DFT results

* trigonal NaAcFeH6 in P3m1: DFT (r2SCAN) formation energy -0.41 eV per atom
* cubic Rh7Cd in Fm-3m: hybrid DFT (HSE06) (remark: without LO-TO splitting) highest optical phonon frequency at Γ 261 cm^-1
* monoclinic BaAuAg in C2/m: DFT-PBEsol mean atomic volume 27.5 Å³/atom
* monoclinic Cd5SSeTe3 in Cm, biaxially strained by +3% in the (001) plane: DFT (r2SCAN) energy relative to the unstrained structure 7.287 meV/atom, avg. in-plane stress (+ = tension) 1.265 GPa
* rhombohedral PoSe2 in R-3m: rev-vdW-DF2 c33 32.54 GPa, c44 10.65 GPa, Voigt-Reuss-Hill Poisson ratio ν_VRH 0.276
* Mg2HgSe2Te in Cmc21: WC electron effective mass 0.13 m₀
* V2Cr2C3 in C2/m: PET-OMat-S (machine-learned potential) mean atomic volume 9.9 Å³/atom
* tetragonal Cs2FeBrF6 in I4/mmm, ferromagnetic (001) planes stacked antiferromagnetically: hybrid DFT (HSE06) calculated bandgap energy 3.00 eV
* tetragonal Ga2Te5 (digallium pentatelluride) in I4/m, +2% axial strain in the [100] direction: PET-OMat-S+D3(BJ) (machine-learned potential) mean atomic volume 30.7 Å³/atom
* orthorhombic Ge2C3 in Imma: optB88-vdW N(E) within ~0.2 eV of EF 0.267 states/eV per atom
* BaPtN in P42/mmc: SevenNet-l3i5 (machine-learned potential) c44 38.08 GPa, Voigt-Reuss-Hill Poisson ratio ν_VRH 0.261, polycrystalline longitudinal sound velocity 4.146 km/s, polycrystalline transverse sound velocity 2.359 km/s, Debye temperature ΘD from the average sound velocity 283.5 K
* hexagonal TiCo3B2 in P6/mmm: DFT (r2SCAN) formation energy -0.39 eV per atom
* rhombohedral Mg2YPO6 in R3: DFT-PBEsol (remark: doubtful) electron effective mass 1.20 m₀
* trigonal Cd3Zn5S6Se2 in P3m1: Stillinger-Weber (force field) lowest ω_opt(Γ) (< 0 if imaginary) 30.55 cm^-1
* cubic PtIn7 in Fm-3m: MACE-MPA-0 (machine-learned potential) polycrystalline longitudinal sound velocity 2.637 km/s, polycrystalline transverse sound velocity 0.831 km/s, Debye temperature ΘD from the average sound velocity 97.14 K
* tetragonal HfTiO4 (hafnium titanate) in P-42_1m, biaxially strained by +0.8% in the (001) plane: vdW-DF2 calculated minimum vertical band gap 2.440 eV